Crystal	Space group	Method	Remark	Result
dissociative electron attachment to gas-phase CHF₃ yielding H⁻ and CF₃	-	PBE0-D3(BJ)//ωB97X-D3(BJ)	not checked against measurements	thermodynamic threshold (T = 0 K) 3.74 eV
PtCu₃	Pm-3m	r2SCAN	not checked against measurements	G/A (ballistic) across (001) 0.802 ×10¹⁵ S/m²; G/A (ballistic) across (110) 0.872 ×10¹⁵ S/m²; G/A (ballistic) across (111) 0.878 ×10¹⁵ S/m²; orientation-averaged ballistic conductance per unit area 0.851 ×10¹⁵ S/m²